First-principles data

Ta$_{2}$MoC$_{3}$ (space group P$\bar{3}$m1) was studied in DFT-r2SCAN, where its heat of formation equals -0.4 eV/atom.
Within DFT-r2SCAN, YIrAs (space group Pnma) is found to have a mass per unit volume of 10.51 g/cm^3, a formation energy with respect to competing phases of 110 meV per atom, a cohesive energy (E$_{coh}$) of 5.81 eV/atom and a DOS(E$_{F}$) of 0.43 per eV per atom.
NbSiB (space group Cmcm) was studied in r²SCAN+rVV10, where its mass per unit volume equals 5.89 g/cm^3, its formation energy with respect to competing phases equals 155 meV per atom, its cohesive energy (E$_{coh}$) equals 6.48 eV/atom and its DOS(E$_{F}$) equals 0.23 per eV per atom.
LiSi2BO6 (space group P1) was studied in DD-r²SCANH, where its DD-r2SCANH minimum direct gap minus fundamental gap equals 0.11 eV.
Within r²SCAN+U+V (U and V by linear response), NiFe2F6 (space group C2/m) (element: Fe) is found to have a maximum atomic moment m$_{max}$ within r²SCAN+U+V of 3.48 μ_B.
AlSiTe3 (space group P-31m) was studied in DFT-HSE06, where its calculated smallest direct band-gap energy E$_{g}$,dir equals 1.91 eV.
ZnMn$_{2}$OF$_{4}$ (space group Imm2) was studied in r²SCAN+U, where its mean atomic volume equals 12 Å³ per atom.
Within DFT-r2SCAN, CuFeO(AsO$_{4}$) (space group C2/c) is found to have a max. AM spin splitting of 0.32 eV, a mean altermagnetic band splitting of 0.078 eV and a stabilization energy of the best altermagnetic state over the best non-altermagnetic state of 13.4 meV per magnetic atom.
Within DFT-r2SCAN, KPt$_{2}$Si$_{2}$ (space group I4/mmm) is found to have a heat of formation of -0.5 eV/atom.
LaRhSi (space group P4/nmm) was studied in DFT-r2SCAN, where its magnetic moment per atom equals 0.0 μ_B/atom.
La$_{4}$Pt$_{3}$Ge$_{4}$ (space group Cm) was studied in DFT-r2SCAN, where its magnetic moment per atom equals 0.0 μ_B/atom.
Within DFT-r2SCAN, LuMn$_{2}$SiC (space group Cmcm) is found to have a magnetic moment per atom of 0.0 μ_B/atom.
Within r²SCAN+U+rVV10, FeTiO$_{3}$ (space group P$\bar{1}$) is found to have a maximum atomic magnetic moment μ$_{max}$ of 3.41 μ_B, a volume magnetization μ$_{0M}$ of 0.00 T and an energy of the lowest non-ferromagnetic order relative to the ferromagnetic state of -3 meV per magnetic atom. In the lab, FeTiO3 (ilmenite, R-3) shows an ordered moment of 4 μB (for Fe).
LiB$_{3}$ (space group P4/mbm) was studied in DFT-r2SCAN, where its heat of formation equals -0.3 eV/atom.
Within evGW0, NaTaN$_{2}$ (space group R$\bar{3}$m) is found to have a calculated bandgap energy of 2.2 eV.
Ti$_{6}$GaAl (space group P$\bar{6}$m2) was studied in DFT-PBE, where its mass per unit volume equals 4.82 g/cm^3, its formation energy with respect to competing phases equals 1 meV per atom, its cohesive energy (E$_{coh}$) equals 5.02 eV/atom and its DOS(E$_{F}$) equals 0.65 per eV per atom.
Within DFT-PBE, Hf$_{2}$V$_{3}$Al (space group P6$_{3}$/mmc) is found to have a mass per unit volume of 8.87 g/cm^3, a formation energy with respect to competing phases of 15 meV per atom, a cohesive energy (E$_{coh}$) of 5.54 eV/atom and a DOS(E$_{F}$) of 1.40 per eV per atom.
Within DFT-r2SCAN, Li$_{2}$O (space group Cmcm) is found to have a magnetic moment per atom of 0.0 μ_B/atom.
Within r²SCAN+rVV10, Cs$_{3}$RbO$_{2}$ (space group P$\bar{3}$m1) is found to have a mass per unit volume of 4.50 g/cm^3, a formation energy with respect to competing phases of 21 meV per atom and a cohesive energy (E$_{coh}$) of 2.63 eV/atom.
GdPd$_{7}$B$_{2}$ (space group Fm$\bar{3}$m) was studied in DFT-r2SCAN (remark: the magnetic order is undecided), where its magnetic moment per atom equals 0.7 μ_B/atom.
Within r²SCAN+rVV10, ThRhAs (space group F-43m) is found to have a mean atomic volume of 23 Å³ per atom.
Within DFT-PBE, Ag$_{2}$Mn$_{3}$F$_{12}$ (space group C2) is found to have a maximum atomic magnetic moment μ$_{max}$ of 3.78 μ_B, a volume magnetization μ$_{0M}$ of 0.52 T, a magnitude of the spin polarisation P at the Fermi energy of 97 % and an energy of the lowest non-ferromagnetic order relative to the ferromagnetic state of 12 meV per magnetic atom.
SrNi$_{2}$As$_{2}$ (space group I4/mmm) was studied in DFT-r2SCAN, where its mass per unit volume equals 6.46 g/cm^3, its formation energy with respect to competing phases equals -10 meV per atom, its cohesive energy (E$_{coh}$) equals 4.10 eV/atom and its DOS(E$_{F}$) equals 0.63 per eV per atom.
Within r²SCAN+rVV10, CsCrF3 (space group Cc) is found to have a magnetic moment per atom of 0.0 μ_B/atom.